DFT results

crystal & symmetry & system & functional & (0/-) CTL above the VBM [eV] & (0/-) CTL below the CBM [eV] \\
\hline
CaBi$_{2}$O$_{4}$ & C2/c & oxygen self-interstitial & r²SCAN with HSE06 band edges & 1.80 & 1.87 \\